Computed values

When the orthorhombic Pd₃Ti₂ (100) surface (Cmcm) (film thickness 14.1 Å) is calculated with PBEsol, the E_vac − E_F is 4.86 eV.
When the MgZn2-type Ag₂K (10-10) surface (film thickness 9.9 Å) is calculated with PBEsol, the E_vac − E_F is 2.35 eV.
When the tetragonal PdSb₂Ti₅ (101) surface (I4/mcm) (film thickness 11.5 Å) is calculated with PBEsol, the E_vac − E_F is 3.96 eV.
We ran HSE06 on the tetragonal chromium mononitride (110) surface (I4/m) (film thickness 15.9 Å) and found that its E_vac − E_F is 4.90 eV.
We ran r2SCAN on V_Se⁰ (site 3 of 5) in a sheet of ordered Hf₀.₆Zr₀.₄Se₂ (supercell of 30 atoms) and found that its E_vac − E_F is 4.78 eV.
When a (001)-cut slab of GeIrLa (thickness ≈ 10 Å, indices referred to the ordered cell, Sc substituted for the outermost La) is calculated with MS1, the E_vac − E_F is 4.16 eV.
We ran HSE06 on the (100) surface of Hf2IrSi2 (P4/mbm) (6.2 Å film) and found that its E_vac − E_F is 4.17 eV.
We ran BLYP on the rhombohedral LaS₂Y (11-20) surface (R-3m) (film thickness 5.9 Å) and found that its E_vac − E_F is 1.76 eV.
When the rhombohedral Al₂BaZn (11-20) surface (R-3m) (film thickness 4.3 Å) is calculated with HSE06, the E_vac − E_F is 3.38 eV.
We ran HSEsol on the rhombohedral Co₆NbTa₆ (10-11) surface (R-3m) (film thickness 12.6 Å) and found that its E_vac − E_F is 4.32 eV.
We ran PBEsol on the (100) surface of RhPt5 (Cmmm) (3.9 Å film) and found that its E_vac − E_F is 5.77 eV.
When a (100) film of ScAgGa (about 9 Å thick ({11-20} on the underlying hexagonal axes)) is calculated with AM05, the E_vac − E_F is 4.03 eV.
We ran PBEsol on the orthorhombic C₅MoTa₂Zr₂ (010) surface (Imm2) (film thickness 9.0 Å) and found that its E_vac − E_F is 3.58 eV.
When the (001) surface of MgTi4N5 (Immm) (22.4 Å film) is calculated with HISS, the E_vac − E_F is 3.14 eV.
When the rhombohedral Ni₂Pd₂Zn₃ (10-11) surface (R-3m) (film thickness 7.0 Å) is calculated with PBEsol, the E_vac − E_F is 4.35 eV.
We ran HLE17 on a (111)-cut slab of Cu₂P (thickness: approx. 12 Å) and found that its E_vac − E_F is 5.66 eV.
When a 2D sheet of orthorhombic NbSSe₃W (Pmn2₁) (number of layers: 3) is calculated with r2SCAN+D3(BJ) (remark: doubtful), the E_vac − E_F is 5.67 eV.
We ran HSE06 on the tetragonal SbY₂ (101) surface (P4/nmm) (film thickness 11.7 Å) and found that its E_vac − E_F is 2.81 eV.
We ran vdW-DF2 on the tetragonal BiCeOS₂ (100) surface (P4/nmm) (film thickness 8.1 Å) and found that its E_vac − E_F is 4.22 eV.
When the tetragonal Ga₂HfZr₂ (101) surface (P4/mbm) (film thickness 11.5 Å) is calculated with HSE06, the E_vac − E_F is 3.72 eV.
We ran r2SCAN+SOC on the orthorhombic AgGaSr₂ (010) surface (Amm2) (film thickness 6.8 Å) and found that its E_vac − E_F is 3.01 eV.
When the (001) surface of LaAgZn2 (Pnma) (15.3 Å film) is calculated with PBEsol, the E_vac − E_F is 2.85 eV.
When a (001)-cut slab of Al₃Fe₄ (thickness ≈ 10 Å, indexed as {100} in the underlying cubic cell) is calculated with PBEsol+SOC, the E_vac − E_F is 3.74 eV.
When the (11-20) surface of BaAuGa2 (R-3m) (4.4 Å film) is calculated with PBEsol, the E_vac − E_F is 3.63 eV.
We ran HSE06 on the (11-20) surface of Hf4InC2Sb (P-6m2) (6.7 Å film) and found that its E_vac − E_F is 3.63 eV.
When the tetragonal HfN₅Nb₄ (100) surface (I4/m) (film thickness 7.0 Å) is calculated with HSE06, the E_vac − E_F is 3.07 eV.
We ran r2SCAN on P_Se in a sheet of tin(IV) selenide (1-in-24 replacement) and found that its E_vac − E_F is 6.32 eV.
When the (100) surface of Au3SnSb2 (I4/mmm) (6.0 Å film) is calculated with vdW-DF2, the E_vac − E_F is 4.88 eV.
When the rhombohedral CoFe₃Mn₃ (11-20) surface (R3m) (film thickness 4.9 Å) is calculated with PBEsol (remark: not the ground state; doubtful), the E_vac − E_F is 4.17 eV.
When the tetragonal H₂Hf₂Pd (101) surface (I4/mmm) (film thickness 9.2 Å) is calculated with r2SCAN, the E_vac − E_F is 3.66 eV.
We ran r2SCAN on a (10-10) film of YPt2Sn (about 12 Å thick) and found that its E_vac − E_F is 3.77 eV.
When the (100) surface of Zn2Ga2Al3 (C2/m) (22.8 Å film) is calculated with HSE06, the E_vac − E_F is 4.27 eV.